Task: estimate the r2SCAN meta-GGA result for PrScSi(001) [I4/mmm, tetragonal].
Answer: vacuum work function 2.39 eV

Task: estimate the r2SCAN+rVV10 result for Ag2SO3(102) [P2_1/c, monoclinic].
Answer: E_vac − E_VBM 5.95 eV

Task: estimate the r2SCAN meta-GGA result for Cu3BSe4 [I-42m].
Answer: E_f -0.23 eV atom⁻¹

Q: What does r2SCAN meta-GGA give for NdFe2P2 [I4/mmm, tetragonal]?
A: The E_f is -0.87 eV atom⁻¹.

Q: What does HSE06 hybrid DFT give for Mo4O11 [Pnma]?
A: The net magnetization is 0.02 μ_B/atom.

Task: estimate the r2SCAN meta-GGA result for CuTaS3(102) [Pnma, orthorhombic].
Answer: γ_surf 0.29 J/m²

Q: What does r2SCAN meta-GGA give for InGeTe(0001) [R-3m, rhombohedral]?
A: The E_vac − E_VBM is 5.32 eV.

Q: What does r2SCAN meta-GGA give for chalcopyrite BeGeP2 (temperature: 300, carriers: holes, doping: 19)?
A: The AMSET-calculated p-type mobility at 300 K along the axis with the second-highest mobility is 480 cm²/Vs, the POP share of the total hole scattering rate at 300 K (pure crystal) is 78 %, the hole POP scattering rate at 300 K (undoped crystal) is 6.9 per ps, the hole mobility at p = 10¹⁹ cm⁻³ and 300 K (AMSET) is 149 cm²/Vs, the electrical conductivity σ computed with AMSET for 10¹⁹ cm⁻³ hole doping at 300 K is 238 S/cm and the AMSET best-axis power factor S²σ at optimal hole doping at 300 K is 45.1 μW/(cm K²).